Compound	Symmetry	Case	Method	Remark	Result
H/Si(100)-(2×1) at one H per dimer atom	-	tricarbonyl(trimethylenemethane)ruthenium adsorbed on a full inhibitor layer of butylphosphonic acid (bound by BuPO3H2 + H* → PC4H10O3* + H2; 5.1 per nm²), less one molecule per cell,, A = 1.18 nm² per cell	transition-state theory on r2SCAN+rVV10	not checked against measurements; with estimated vibrations	Arrhenius activation energy of molecular desorption at 250 °C 0.51 eV; log10(ν_des / s⁻¹) for desorption of the intact molecule at 250 °C 17.6; log10 of the rate coefficient for molecular desorption in s⁻¹ at 150 °C 11.5; log10 of the rate coefficient for molecular desorption in s⁻¹ at 250 °C 12.7
zinc-blende silicon carbide	-	carbon-site germanium (Ge_C), defect density 1e20 cm-3, +2 charge state, 2 unpaired spins, electron-phonon scattering not included	r2SCAN + T-matrix and Boltzmann transport	this method missed its lab check on dopants that give free carriers; the defect's scattering is probably a little low; leaves out scattering by the defect's spin or reorientation; may not be converged in the phonon mesh; rough, as its electronic state depends on the k-points	lattice thermal conductivity κL at 300 K for a boundary mean free path of 20 nm 26.9 W/mK; lattice thermal conductivity κL at 300 K for a boundary mean free path of 100 nm 53.2 W/mK; lattice thermal conductivity κL at 300 K for a boundary mean free path of 1000 nm 83.6 W/mK
glassy In2O3	-	O atom (bonded to 3 In at 2.10 to 2.26 Å), defect-free, melt-quenched sample 2	r2SCAN with semicore states	such values missed their lab check; a learned potential made the glass	¹⁷O quadrupole coupling constant (C_Q) 5.60 MHz
the reaction Al(CH3)Br2* → Al(CH3)Br* + Br* on Al/Sc-terminated Al3Sc(111)	-	-	harmonic transition-state theory on r2SCAN+rVV10//rev-vdW-DF2	the same calculation in rev-vdW-DF2 missed its lab check on barriers	base-10 logarithm of the forward reaction rate constant in s⁻¹ at 200 °C 10.8; base-10 logarithm of the forward reaction rate constant in s⁻¹ at 300 °C 11.0; base-10 logarithm of the forward reaction rate constant in s⁻¹ at 400 °C 11.2; log10 of the backward rate constant in site⁻¹ s⁻¹ at 300 °C and unit coverages 8.9; log10 of the probability of reaction per surface impingement from the gas at 300 °C 0.0
all-amorphous HfO2-on-InGaZnO4 stack	-	Zn atom (bonded to 4 O at 1.88 to 2.16 Å; 6.1 Å into the amorphous InGaZnO4 from the interface) in a stack	DFT-HSE06	one small model of the interface	IAO partial charge on Zn in the ground state 1.50 e
Al(CH3)Cl2* fragmentation step giving AlCl2* + CH3* on a θ-CuAl2(001) slab terminated by Al	-	-	optB88-vdW//rev-vdW-DF2	this method puts whole depositions too far uphill	reaction energy E_rxn, non-interacting separate adsorbates 0.17 eV
amorphous Ga-Zn mixed oxide with a molar Ga-to-Zn ratio of 1:1	-	O atom (neighbours Ga at 1.81 Å (which has 4 O), Ga at 1.93 Å (5 O), Zn at 1.94 Å (4 O)), defect-free, melt-quenched sample 2	DFT-r2SCAN	not checked against measurements; a learned potential made the glass	initial-state ΔBE(O 1s) vs. the O mean in the defect-free film -0.39 eV
monoclinic zirconia	-	zirconium-site molybdenum (Mo_Zr), charge +2, atom: Zr with 7 O at 2.04 to 2.24 Å, 4.0 Å from the defect	HSE06 ΔSCF on r2SCAN geometries	such values missed their lab check, which had only other elements	Zr 3d binding energy shift with respect to the pristine bulk 0.53 eV
all-amorphous HfO2-on-InGa3Zn2O8 stack	-	O atom (bonded to 1 Ga at 1.82 Å and 2 Zn at 1.84 to 1.94 Å; 1.3 Å into the amorphous InGa3Zn2O8 from the interface) in a stack	HSE06 ΔSCF	atoms' shifts narrowly missed their lab check; one small model of the interface	O 1s binding energy shift relative to the average inside the amorphous InGa3Zn2O8 -1.07 eV
IGZO	#10	gallium-site aluminum complexed with an oxygen interstitial (Al_Ga–O_i), Ga and Zn ordered in rows, charge +1, spin 1/2, about Cs symmetry, nucleus: Ga with 5 O at 1.89 to 2.06 Å, 4.28 Å from the atom with the most spin	PBEsol on HSE06 geometries	the isotropic part lacks core polarization	A_iso(⁶⁹Ga) -3.51 MHz; ⁶⁹Ga anisotropic hyperfine parameter b (A∥ = a + 2b) 0.13 MHz
diamond-cubic Ge	Fd-3m	interstitial H next to interstitial H, at the measured lattice, charge 0, Cs symmetry, local vibrational mode: the 4th highest of 4, mainly a rattling of the whole H2 molecule	DFT-r2SCAN	the cell may be too small	mode kinetic energy fraction on the second of the defect's two H atoms 0.50; mode kinetic energy fraction on one of the two defect H atoms 0.49; displacement angle θ relative to ⟨100⟩ (other H of the two in the defect) 8 degrees
gas-phase dissociation BCl(OtBu) → B(OtBu) + Cl	-	-	B2GP-PLYP-D3(BJ)//ωB97X-D3(BJ)	not checked against measurements	bond dissociation energy at 0 K 3.13 eV
SiH3Cl adsorbate on a tetragonal MoSi2(112) slab with Si termination and a pre-existing Mo adlayer of 19.4 atoms nm⁻²	-	in-plane cell area 1.24 nm²	r2SCAN+rVV10//rev-vdW-DF2	the same calculation in rev-vdW-DF2 missed its lab check on clean surfaces; an adsorbed state may be short-lived; it may split as it lands	ΔE_ads (negative for stable adsorption) -1.03 eV
a-InGaZnO (In:Ga:Zn = 2:2:1)	-	Ga atom (bonded to 4 O; 3.63 Å from the defect) at interstitial H (charge +1; as a hydroxyl; nearest metals Zn at 2.4 Å, In at 2.6 Å, In at 2.7 Å, Zn at 2.8 Å and Ga at 2.9 Å)	HSE06 on r2SCAN geometries	such values missed their lab check; a learned potential made the glass	NQCC C_Q for Ga-71 -14.6 MHz
CH4 on hydroxylated bixbyite Y2O3(111) with 3.1 bridging OH per nm²	-	0.52 intact molecules per nm²	HSE06-D3//r2SCAN+rVV10	not checked against measurements	binding energy to the surface (negative if bound) -0.34 eV
aqueous Sc-O scission with HF as the etching species (Sc(OH)F(H2O)-OSc(OH)2(H2O) cluster for Sc2O3)	-	3 additional explicit waters, etchant concentration 1 mol/L, via initial coordination of the entering group to the metal	B3LYP-D4/C-PCM	this method missed its lab check; the metal has fewer neighbors than in many solids, so may react far more easily than its film; the metal may hold too few waters; ωB97M-V's barriers on metals are below measured ones; forms with a further bridge, which can be much lower, were left out	Gibbs free energy increase at 25 °C between the two points that define the ωB97M-V barrier 48.4 kJ/mol